Within r2SCAN on r2SCAN+rVV10 geometries, a free-standing (001) slab of polar orthorhombic (Pca21) Hf0.5Zr0.5O2 with 6 cation layers (c as polar axis, alternating Hf and Zr planes, 1×2 cell, positive face terminated by 2 OH⁻ and negative face by 2 H⁺, 2 Nd for Hf with 1 O vacancy per cell of 53 Å², dopants in the outermost cation layer on the positive side) (remark: not checked against measurements; includes a lasting rearrangement of the host; sensitive to the arrangement of H) is found to have a dopant-induced shift in the vacuum-level step ΔE_vac (P+ surface minus P− surface) of -0.35 eV.
Within PBEsol on r2SCAN+rVV10 geometries, a free-standing (001) slab of polar orthorhombic (Pca21) ZrO2 with 6 cation layers (P ∥ c, 1×2 supercell of area 53 Å², 2 OH⁻/H⁺ adsorbate pairs on the +/− polar faces, 2 Sc on Zr sites plus 1 V_O, dopants in the first cation layer at the + face) (remark: not checked against measurements; includes a lasting rearrangement of the host; sensitive to the arrangement of H) is found to have a dopant-induced shift in the vacuum-level step ΔE_vac (P+ surface minus P− surface) of 0.08 eV.
Within r2SCAN+rVV10, a free-standing (111) slab of polar orthorhombic (Pca21) HfO2 with 6 cation layers (polar axis c, with 1 × (OH⁻ added on the positive face and H⁺ added on the negative face), doped with 1 Al for Hf and 1 interstitial H per 45 Å² cell, dopants in the outermost cation layer at the polarization's negative face) (remark: not checked against measurements; includes a lasting rearrangement of the host; sensitive to the arrangement of H) is found to have a dopant-induced shift in the vacuum-level step ΔE_vac (P+ surface minus P− surface) of -0.76 eV.
Within PBEsol on r2SCAN+rVV10 geometries, a free-standing wurtzite (P6_3mc) ZnO(0001) slab with 7 cation layers (2×2 cell of 36 Å², terminated by 2 OH⁻ (positive face) and 2 H⁺ (negative face), with 1 Zn replaced by Be in the surface cation layer at the positive face) (remark: not checked against measurements; sensitive to the arrangement of H) is found to have a dopant-induced shift in the vacuum-level step ΔE_vac (P+ surface minus P− surface) of 0.88 eV.